Computed values

- rhombohedral KNbO3: RS-DDH median energy of optical transitions 8.696 eV
- Mg2C in Fm-3m: HSE06+BSE median energy of optical transitions 4.245 eV
- monoclinic CaBiSbO4 in Cm, SL with (m, n) = (1, 1): revM06 median energy of optical transitions 8.992 eV
- tetragonal ZrSnSi2O8 in I-4, SL with (m, n) = (1, 1): HSE06 median energy of optical transitions 11.63 eV
- post-perovskite MgGeO3: r2SCAN median energy of optical transitions 11.62 eV
- tetragonal BaPbTi2O6 in P4mm, SL with (m, n) = (1, 1): MS2 (remark: doubtful) median energy of optical transitions 5.775 eV
- monoclinic HfZrSn2S8 in P2_1/m, SL with (m, n) = (2, 2): HSE06+D3(BJ) median energy of optical transitions 6.034 eV
- tetragonal scheelite BiVO4: sX-LDA median energy of optical transitions 6.888 eV
- rhombohedral ZnCdC2N4 in R-3m, SL with (m, n) = (1, 1): BEEF-vdW median energy of optical transitions 6.592 eV
- Zn4S2SeTe in I-4: mTASK median energy of optical transitions 7.220 eV
- monoclinic SiGe in P2_1, SL with (m, n) = (2, 2): HSE06 median energy of optical transitions 3.377 eV
- trigonal Cs3Rb3TeSe5 in P31m, SL with (m, n) = (1, 1): mBJ median energy of optical transitions 7.136 eV
- GaPO4 in I-4: MS0 median energy of optical transitions 12.91 eV
- tetragonal K2Na2PoTe in P4/nmm, SL with (m, n) = (2, 2): sX-LDA median energy of optical transitions 4.551 eV
- tetragonal InN in P4_2/mnm: r2SCAN median energy of optical transitions 3.805 eV
- orthorhombic LaAgO3 in Ama2: HSE06 median energy of optical transitions 5.716 eV
- tetragonal LiIn2AsS2 in I-4m2: TPSSh median energy of optical transitions 5.533 eV
- ZrGeO4 in I41/a: DD-RSH-CAM median energy of optical transitions 11.98 eV
- monoclinic Ge4SeSTe2 in Pm, SL with (m, n) = (1, 1): r2SCAN+rVV10 median energy of optical transitions 2.759 eV
- tetragonal SnGeSe4 in I-4, SL with (m, n) = (3, 3): evGW@r2SCAN median energy of optical transitions 6.106 eV
- rhombohedral ZnCN2 in R-3m: r2SCAN median energy of optical transitions 7.356 eV
- tetragonal KNaPo in P4/nmm: HSE06 median energy of optical transitions 4.994 eV
- cubic MgVIrZn in F-43m: SG4 median energy of optical transitions 1.206 eV
- monoclinic Sc2InAlN4 in Pm: LAK median energy of optical transitions 6.559 eV
- monoclinic Ba2CPNI2 in Cm: HSE06 median energy of optical transitions 7.166 eV
- monoclinic HfZrSSe3 in Pm: r2SCAN0 median energy of optical transitions 5.826 eV
- SrCaTi2O6 in P4/mmm, 2 + 2 superlattice: revTPSS median energy of optical transitions 5.781 eV
- trigonal K6OSe2 in P-3m1: mTASK median energy of optical transitions 9.868 eV
- tetragonal Ga2VPO8 in P-4, SL with (m, n) = (1, 1): DSH median energy of optical transitions 14.10 eV
- tetragonal LaYAl2O6 in P4/mmm, SL with (m, n) = (1, 1): GW (G0W0 from HSE06) median energy of optical transitions 11.23 eV
- trigonal SrPbH2O2ClBr in P3m1, SL with (m, n) = (1, 1): HSE06+BSE median energy of optical transitions 6.621 eV
- monoclinic LaGaTeSe in Pm, SL with (m, n) = (2, 2): PBEsol median energy of optical transitions 3.147 eV